DFT results

L10 CuAu (space group P4/mmm), r2SCAN structure | GGA-PBEsol (remark: the lattice has imaginary phonons at 295 K in one or more functionals) | ρ₀λ product along a (constant mean free path approximation) 7.72 ×10⁻¹⁶ Ω m² | (ρ₀λ)_c, constant mean free path 8.80 ×10⁻¹⁶ Ω m² | ρ0λ from the directionally averaged conductivity in the constant-mean-free-path approximation 8.05 ×10⁻¹⁶ Ω m²
YAgSi (space group P-62m), r2SCAN structure | GGA-PBEsol | ρ₀λ product along a (constant mean free path approximation) 104 ×10⁻¹⁶ Ω m² | (ρ₀λ)_c, constant mean free path 49.1 ×10⁻¹⁶ Ω m² | ρ0λ from the directionally averaged conductivity in the constant-mean-free-path approximation 75.6 ×10⁻¹⁶ Ω m²
LaNiIn₄ intermetallic (space group #63), at the r2SCAN equilibrium geometry, lattice constants ordered a < c < b | r²SCAN | ρ₀λ product along a (constant mean free path approximation) 15.8 ×10⁻¹⁶ Ω m² | ρ₀λ product along b (constant mean free path approximation) 30.1 ×10⁻¹⁶ Ω m² | (ρ₀λ)_c, constant mean free path 17.8 ×10⁻¹⁶ Ω m² | ρ0λ from the directionally averaged conductivity in the constant-mean-free-path approximation 19.6 ×10⁻¹⁶ Ω m²
C40 tantalum disilicide | r²SCAN (remark: not checked against measurements) | ρ₀λ product along a (constant mean free path approximation) 19.3 ×10⁻¹⁶ Ω m² | (ρ₀λ)_c, constant mean free path 20.6 ×10⁻¹⁶ Ω m² | directionally averaged resistivity–mean free path product, constant-λ approximation 19.7 ×10⁻¹⁶ Ω m²
SrNi2Sb2 (space group I4/mmm), r2SCAN structure | LAK | ρ₀λ product along a (constant mean free path approximation) 15.6 ×10⁻¹⁶ Ω m² | (ρ₀λ)_c, constant mean free path 12.5 ×10⁻¹⁶ Ω m² | ρ0λ from the directionally averaged conductivity in the constant-mean-free-path approximation 14.4 ×10⁻¹⁶ Ω m²
TiP-type hafnium monophosphide (space group #194), structure optimized with r2SCAN | HSE | ρ₀λ product along a (constant mean free path approximation) 22.9 ×10⁻¹⁶ Ω m² | (ρ₀λ)_c, constant mean free path 38.1 ×10⁻¹⁶ Ω m² | ρ0λ from the directionally averaged conductivity in the constant-mean-free-path approximation 26.4 ×10⁻¹⁶ Ω m²
auricupride (AuCu₃), structure optimized with r2SCAN | HSE | ρ₀λ product (constant mean free path approximation) 9.50 ×10⁻¹⁶ Ω m²
CsCl-type ZnAg, structure optimized with r2SCAN | r2SCAN + SOC | ρ₀λ product (constant mean free path approximation) 8.17 ×10⁻¹⁶ Ω m²